First-principles data

* an isolated pair of neutral Cs and Bi atoms, lowest electronic state found, relative to the separate atoms: scalar-relativistic LDA (remark: not checked against measurements; lacks spin-orbit coupling, which matters here) pair potential V(r) at r = 1.2 Å 175.5 eV, pair potential V(r) at r = 1.3 Å 120.3 eV, pair potential V(r) at r = 1.4 Å 83.57 eV, pair potential V(r) at r = 1.5 Å 58.40 eV, pair potential V(r) at r = 1.6 Å 40.81 eV, pair potential V(r) at r = 1.8 Å 19.56 eV
* rhombohedral Sb2Te3 (space group R-3m), C on Sb's site: HSE06 (remark: this method missed its lab check) highest stable charge state 1 e, lower limit of the stable charge states -1 e
* gaseous [WMe5]2: r²SCAN-D4//PBE0-D3(BJ) triplet energy relative to the singlet state 18.7 kJ mol⁻¹
* gaseous bis(ethylcyclopentadienyl)ruthenium (Ru(EtCp)2), C atom (bonded to H, 2 C and Ru; the higher in binding energy of 2 such; one of 4 alike), in the isolated-molecule limit: RPBE ΔSCF on r²SCAN+rVV10 geometries (remark: its lab check passed, but lacked some of these elements) C 1s binding energy (referenced to the vacuum level, calibrated to one measured line) 289.79 eV, carbon 1s core-electron binding energy shift (ΔCEBE) from C bonded to 4 H in gaseous CH4 -1.05 eV